DFT results

Compound & Symmetry & Method & Atomic volume [Å³/atom] \\
\hline
MgTiNi4 & F-43m & DFT (PBEsol) & 12.3 \\